Computed values

With ωB97X-D3(BJ), we obtain for gaseous V(OOH)Cl3 a net dipole moment of 2.84 D.
With HSE06, we obtain for a nearest-neighbor Ta_Hf–Si_Hf pair in monoclinic hafnia (space group P2₁/c) (charge 0, spin 1/2, about C1 symmetry, nucleus: Hf with 7 O at 2.04 to 2.24 Å, 3.46 Å from the atom with the most spin) (remark: hardly checked against measurements for such a metal; the isotropic part lacks core polarization) a Hf-177 isotropic HFCC of 14.5 MHz and a ¹⁷⁷Hf dipolar HFC A_dip (A∥ = A_iso + 2A_dip) of 1.02 MHz.
Calculations on Sn on P's site in zinc-blende GaP (space group F-43m) (charge 0, spin 1/2, about C1 symmetry, nucleus: P with 4 Ga at 2.36 to 2.38 Å, 3.82 Å from the atom with the most spin) with r²SCAN on HSE06 geometries (remark: the isotropic part lacks core polarization) yield an isotropic hfcc a(³¹P) of 59.0 MHz and an anisotropic part of the ³¹P hyperfine tensor, (A∥ − a_iso)/2 of 20.8 MHz.
Calculations on the reaction FeCl* + 2 F* → Fe vacancy + FeF2Cl(g) at a top Fe atom (originally bonded to 5 F) on FeF3(01-12) at its fivefold site (1.33 nm² cell) with r²SCAN+rVV10 (remark: not checked against measurements; a state may be metastable) yield a desorption energy (E_des) of the etch product of 4.69 eV.
Calculations on a Si dangling bond (backed by three Si, a centre of the Pb family) with Al in place of the Si near the interface of SiO2 on Si(001) (model 3) (0.9 Å into the Si from interface 1) with TASK (remark: one site in one model; one charge is only metastable; the same calculation in HSE06 missed its lab check) yield an E(0/-1) − E_V, with E_V of Si of 1.15 eV.
Calculations on the band of the N-H stretch of weakly hydrogen-bonded NH bonded to three Al (one mode per cell) at the reacting site before the step N-H* + N-Hf(NH2)3* → (N)2Hf(NH2)2* + NH3 (earlier: HfCl4 binds at N-H and loses Cl as HCl, then NH3 replaces the grafted group's Cl with NH2, releasing HCl (three times)) on AlN(10-10), with one NH2 on each top Al and one H on each top N (0.9 nm² cell) with PBEsol (remark: another conformer than in r2SCAN+rVV10) yield a mean length of the bonds involved in the stretch of 1.037 Å.
Calculations on gaseous WCl2(OH) (name: dichloro(hydroxo)tungsten) with binary-encounter-Bethe (BEB) theory on G0W0 levels//ωB97X-D3(BJ) (remark: not checked against measurements) yield a σ_ion (total, electron impact, 10 eV) of 0.313 Å², a σ_ion (total, electron impact, 12 eV) of 0.782 Å², a σ_ion (total, electron impact, 15 eV) of 2.70 Å², a σ_ion (total, electron impact, 20 eV) of 6.12 Å², a σ_ion (total, electron impact, 30 eV) of 10.5 Å² and a σ_ion (total, electron impact, 50 eV) of 13.8 Å².
With optB86b-vdW on r²SCAN geometries, we obtain for Ta in solid solution in RuTi (space group Pm-3m) (chemical potentials bounded by the elemental phases or spontaneous vacancy formation, competing compounds not considered) (remark: the same calculation in r2SCAN missed its lab check) an activation energy for Ti-vacancy-mediated diffusion at equilibrium under Ru-rich conditions, referenced to the most stable site of 5.06 eV and an equilibrium activation energy for diffusion by the Ti vacancy mechanism, relative to its most stable site (Ti-rich limit) of 7.09 eV.
Calculations on a freestanding 1.83-nm-thick (001)-oriented thin film of ZrSi₂ (zirconium disilicide) (space group Cmcm) (10-layer slab at 300 K, current in the [100] direction) with RPBE on rescaled r²SCAN geometries (remark: not checked against measurements) yield a width-normalised ballistic conductance for a chemical potential shift of -0.2 eV of 8.02 G₀/nm, a width-normalised ballistic conductance for a chemical potential shift of -0.1 eV of 7.24 G₀/nm, a width-normalised ballistic conductance for a chemical potential shift of +0.1 eV of 4.63 G₀/nm and a width-normalised ballistic conductance for a chemical potential shift of +0.2 eV of 3.54 G₀/nm.
With r²SCAN-D4/SMD//B3LYP-D4 with no outer waters, we obtain for the aqueous conversion of [Ru(C6H5O7)(H2O)3]⁻ (octahedral, singlet, ligand bound by 1 alcohol OH and 2 carboxyl O, protonated at coordinated alcohol O) to [Ru(C6H5O7)(H2O)4]⁻ (octahedral, singlet, ligand bound by 1 alcohol OH and 1 carboxyl O, protonated at coordinated alcohol O) (balanced by liquid water; ligand, in any protonation state: citrate) (remark: not checked against measurements) a ΔG° at 25 °C of 37.2 kJ/mol.
Calculations on a one-layer AlInSe₂Te sheet isostructural with α-In₂Se₃, atomic layers Se-Al-Te-In-Se counted from the bottom (E(AbCaB) − E(polar, fourfold metal below), AbCaB with sixfold metals and centred middle anion on its own relaxed lattice) with LDA (remark: not checked against measurements; rough, as the gap is nearly or fully closed; the gap closes away from the polar form, so it's sensitive to the k-mesh; the polar form is unstable) yield an energy relative to the polar form of -184.07 meV per 5-atom cell.
Calculations on the reaction SiCl2* → SiCl* + Cl* on Si-terminated Mo3Si(110) precovered with 14.8 F per nm² (1.35 nm² cell) with optB88-vdW//rev-vdW-DF2 (remark: the same calculation in rev-vdW-DF2 missed its lab check on clean surfaces' barriers; the surface itself rearranges; the layer rearranges into a higher form than its reference, and a lower one may exist; the layer has a lower arrangement that the search missed; the barrier may be too high, as the path starts above the reactants' lowest state; counts from the reactant's rearranged layer; the top may be too high, as its layer is in a higher form than the reactant's; may include a further rebuilding of the surface; only an estimate, as no saddle converged) yield a reverse barrier referenced to the products adsorbed separately of 1.22 eV.
Calculations on the reaction Al(N(CH3)2)* + H* → Al* + HN(CH3)2* on Al/Cu-terminated θ-CuAl2(101) with rev-vdW-DF2 (remark: the saddle is only one stage's, and another may be higher; DFT didn't follow the whole path) yield a r(Al···N) of the scissile bond in the transition structure of 1.89 Å, a N···H distance in the TS geometry (bond making) of 1.59 Å, a ν_imag of the transition state (magnitude, slab frozen) of 1087 cm⁻¹, a net Bader charge of the adsorbate at the transition state of 0.13 e and an E_ZPE(TS) − E_ZPE(IS) of -0.09 eV.
Calculations on perovskite-type CaTiO₃ in which zinc replaces 1 of the calcium atoms in 8 formula units (zero-stress geometry, space group Pm, pseudocubic a ≤ b ≤ c, one domain, T = 0 K, clamped lattice) with LDA (remark: the same calculation in r2SCAN+rVV10 missed its lab check; the perovskite cell's tilts and polarity may come from its cation order; the cell is polar, so this may be a frozen ferroelectric's response; r2SCAN+rVV10 overestimates undoped CaTiO3's permittivity) yield a Tr(ε_static)/3 of 77.0, a static dielectric constant along a of 103, a static relative permittivity along the b axis of 86.6 and a static permittivity parallel to the c axis of 41.3.
Calculations on gaseous Li(O2CH) (name: (formato)lithium) with binary-encounter-Bethe (BEB) theory on G0W0 levels//ωB97X-D3(BJ) (remark: not checked against measurements) yield a σ_ion (total, electron impact, 100 eV) of 7.00 Å², a σ_ion (total, electron impact, 200 eV) of 5.87 Å², a σ_ion (total, electron impact, 500 eV) of 3.62 Å² and a σ_ion (total, electron impact, 1000 eV) of 2.24 Å².
Calculations on a Si atom (bonded to 4 O at 1.58 to 1.80 Å; 2.7 Å from the defect's centre; 3.3 Å into the amorphous SiO2 from the interface) at an O vacancy (charge +2; 5.2 Å into the amorphous SiO2 from the interface) in a stack of SiO₂ film on Si₃N₄ with r²SCAN ΔSCF on HSE06 geometries (remark: atoms' shifts narrowly missed their lab check; one small model of the interface; the frozen core made Si's shifts 12% too large in test molecules; includes this model's interface dipole; not converged with the cell's size) yield a Si 2p binding energy shift relative to the average inside the defect-free amorphous Si₃N₄ of 3.30 eV.
Calculations on a C atom (in C4H10AlO; bonded to 3 H and Al) of the adsorbed product of the step AlMe2(OiPr) → AlMe(OiPr)* + Me* on bare W(110) (coverage 0.88 per nm²) with r²SCAN ΔSCF on r²SCAN+rVV10 geometries (remark: not checked against measurements; the product may have lower forms; a charge-transfer final state, so the main line may lie higher) yield a ΔBE (C 1s, adsorbate-free surface WF added) vs. C bonded to 3 H and Al in the gas-phase DMAI monomer, AlMe2(OiPr) of -1.11 eV and a final-state (screening) part of the C 1s shift (relative to C bonded to 3 H and Al in gaseous AlMe2(OiPr), after adding the adsorbate-free surface's work function) of -2.04 eV.
Calculations on an O atom (neighbours Zn at 1.92 Å (which has 4 O), Zn at 2.06 Å (4 O), In at 2.13 Å (5 O), In at 2.37 Å (6 O); 2.03 Å from the defect) at an O vacancy (charge +2; the missing O was bonded to 1 In and 3 Zn; nearest metals Zn at 2.2 Å, In at 2.2 Å, Zn at 2.3 Å, Zn at 2.3 Å and In at 2.8 Å) in a-In–Ga–Zn–O with cation ratio In:Ga:Zn = 5:1:3 (broadening width 1 eV, energies corrected to reproduce the experimental peak in ZnO) with r²SCAN with a full core hole (remark: such values missed their lab check; a learned potential made the glass) yield an O K-edge XANES onset energy at σ = 0.25 Mb of 531.66 eV, a spectral centroid E_c of the oxygen K-edge absorption in the range 528 to 548 eV of 538.18 eV, an oxygen K-edge absorption peak energy (1st of 3 peaks) of 533.7 eV, a position of the 2nd of 3 oxygen K-edge absorption peaks of 536.7 eV and an oxygen K-edge NEXAFS peak position (3rd peak out of 3) of 543.3 eV.
Calculations on the reaction Mo(NH3)(PF3)3* → Mo(PF3)3* + NH3* on Mo/N-terminated β-Mo2N(001) with harmonic transition-state theory on RPBE//rev-vdW-DF2 yield a log10(k_f/s⁻¹) at 200 °C of 12.8, a log10(k_f/s⁻¹) at 300 °C of 12.9 and a log10(k_f/s⁻¹) at 400 °C of 12.9.
Calculations on a surface Zr atom (bonded to 6 O, and to Se of the adsorbate; 0.8 Å below the adsorbate-free surface's top heavy atom; one of 2 alike) beside reacted H2Se (split into HSe (on Zr) and H (on O)) on clean m-ZrO₂(-111) (adsorption density 0.75 nm⁻²) with r²SCAN on r²SCAN+rVV10 geometries (remark: other products may be lower) yield a net Bader charge of the zirconium atom in the ground state of 2.61 e, a final-state Bader charge of Zr, including the core-hole charge of 2.60 e and a max–min spread in initial-state Zr 3d5/2 chemical shifts among like atoms of 0.25 eV.
Calculations on perovskite SrZrO3 with 1 La for Sr and 1 K for Sr in 8 formula units (lowest arrangement found, stress-free, space group Pm) with r²SCAN+rVV10 (remark: not checked against measurements) yield a La effective coordination number of 7.7, a maximum displacement d_max of La from its ideal site of 0.24 Å, a mean K–X distance (X = bonded atom) of 2.859 Å, a length of the shortest bond to any potassium atom of 2.650 Å, a K effective coordination number of 9.1 and a maximum displacement d_max of K from its ideal site of 0.08 Å.
Calculations on the etch step *SbH2 + *SbH → *Sb + SbH3(g) (SbH3 forming from SbH2 and a neighbouring SbH; once the site has reacted with 3 HCl) on bare GaSb(110) (1.58 nm² cell) with HSE06-D3(BJ)//r²SCAN+rVV10 (remark: not checked against measurements; the initial surface may have a lower form; the path doesn't form the gaseous product) yield a ΔE‡ of 1.64 eV.
With r²SCAN+rVV10, we obtain for a Si atom (bonded to 2 N and 2 C) of intact adsorbed SiMe2(NMe2)2 on fluorinated wurtzite ZnO(10-10) (F coverage 11.9 nm⁻²) (adsorption density 0.75 nm⁻²) (remark: the surface is metastable, as it has a lower form; a bond of the surface opens) a Si-N bond length (min) of 1.77 Å, a max. Si-N bond distance of 1.79 Å, a Si-C bond length (min) of 1.85 Å, a max. Si-C bond distance of 1.86 Å and a height relative to the topmost heavy atom of the surface before adsorption of 2.6 Å.
With r²SCAN+rVV10//rev-vdW-DF2, we obtain for the reaction Al(CH3)3* → Al(CH3)2* + CH3* on Al-terminated γ-TiAl(110) precovered with 4.4 N(CH3)2 per nm² (slab cell with a surface area of 1.37 nm²) (remark: this method puts whole depositions too far uphill; an adsorbed state may be short-lived; it may split as it lands; the layer rearranges into a higher form than its reference, and a lower one may exist; the slab's lower magnetic state isn't used) a surface reaction energy ΔE, each adsorbate in its own cell of -0.17 eV.